At the PET-OMat-S (machine-learned potential) level, Hg2Ge2PAs3 (space group C2) shows an E_form of 0.05 eV per atom.